Calculated properties

[PBE+D3] rhombohedral Zn5S3Se2 [R3m], (11-20) surface plane, 3.9 Å thick layer: CBM depth below vacuum = 2.73 eV